Computed values

| Crystal | Space group | System | Theory | Remark | Result |
|---|---|---|---|---|---|
| aqueous [Ta(O2)2(OH)3]²⁻ | - | distorted pentagonal bipyramidal, singlet, ligand bound by 4 O; ligand, in any protonation state: peroxide | ωB97M-V/SMD//B3LYP-D4 with no outer waters | - | lowest Wiberg bond order from Ta to the ligand's O 0.58; highest Wiberg bond order from Ta to the ligand's O 0.67; minimum tantalum–hydroxide Wiberg bond index 0.60; maximum Ta–OH Wiberg bond index 0.73 |
| SiH3(NMe2) adsorbed on bare β-Ga2O3(010) | - | coverage 0.73 per nm², reacted: split into SiC2H8N (on Ga and O) and H (on Ga), 1 Si-H bond opened | HSE06-D3//r2SCAN+rVV10 | not checked against measurements; the surface is metastable, as it has a lower form; other products may be lower | adsorption energy with surface reaction, referenced to the gas-phase molecule (exothermic negative) -3.78 eV |
| gaseous La(OH)3 | - | name: trihydroxolanthanum | binary-encounter-Bethe (BEB) theory on Hartree-Fock orbitals with an ωB97M-V threshold | not checked against measurements; Hartree-Fock's electronic state may differ from DFT's | total electron ionization (EI) cross-section maximum 10.6 Å²; electron impact energy at maximum σ<sub>ion</sub> 88 eV |
| a parallel bilayer of InSe sliding from AbbA BccB to AbbA CaaC stacking | - | at -1% biaxial strain, sites lettered from the bottom, anions in capitals | optB86b-vdW | not checked against measurements; sensitive to the choice of valence shells | FK-model line energy of a shear stacking boundary 0.629 eV/nm; tensile domain-wall energy per unit length in the FK model 1.058 eV/nm; tensile domain-wall width w from the Frenkel-Kontorova (FK) model 5.83 nm |
| monoclinic HfO<sub>2</sub> | P2<sub>1</sub>/c, monoclinic | vacancy-Si pair (VO–SiHf), charge -1, spin 1/2, on the O site with 3 Hf at a mean 2.08 Å, about C1 symmetry, nucleus: Si with 2 O at 1.70 to 1.74 Å and 1 Hf at 2.75 Å, part of the defect and with the most spin | r2SCAN on HSE06 geometries | - | integrated spin magnetization in the atom's Voronoi volume 0.511 electrons |
| gas-phase dissociative ionization e⁻ + In(EtCp)Me → InMe + EtCp⁺ + 2 e⁻ | - | - | B2GP-PLYP-D3(BJ)//ωB97X-D3(BJ) | not checked against measurements; a ground state's spin is unsure | thermodynamic energy threshold E<sub>thr</sub> at 0 K 9.03 eV |
| diamond cubic Si | Fd-3m, cubic | Fe interstitial (Fe<sub>i</sub>), charge +1, spin 3/2, about C3v symmetry, nucleus: Si with 4 Si at 2.33 to 2.35 Å, 4.8 Å from the atom with the most spin | HSE | the isotropic part lacks core polarization | ²⁹Si A-tensor principal component of least magnitude -4.73 MHz; median-magnitude eigenvalue of A(²⁹Si) -4.73 MHz; largest-magnitude principal component of A(²⁹Si) -8.13 MHz |
| wurtzite AlN | P6<sub>3</sub>mc, hexagonal | Hg at the Al position (HgAl), lowest-energy configuration for each charge state | r²SCAN | not checked against measurements | V<sub>rel</sub> (q = -1, E<sub>F</sub> = VBM) 11.8 Å3; relaxation volume in charge state -1 with the Fermi level at the conduction band minimum 5.0 Å3; ∂E^f/∂ε<sub>biax</sub>, (001) plane, tensile ε > 0, q = -1, E<sub>F</sub> = VBM -308 meV/%; slope of defect formation energy vs. tensile strain, uniaxial stress along [100], charge -1, Fermi level at the valence band edge -110 meV/% |